Computed values

When ScBiFe2O6 [P4/mmm] is calculated with PET-OMat-S (machine-learned potential) (remark: without LO-TO splitting), the highest zone-center phonon frequency is 733 cm-1.
We ran GGA-PBEsol on GaAlAsSb [P3m1] (remark: without LO-TO splitting) and found that its highest zone-center phonon frequency is 353 cm-1.